DFT results

[r²SCAN] AgHg₂GaTe₄ (space group I4̄2m, no. 121) (remark: doubtful: the gap is so narrow that the bands may be crossed or inverted): computed band gap = 0.14 eV
[HSE06] Ba₂TiCuN (space group P4/mmm, no. 123): computed band gap = 0.00 eV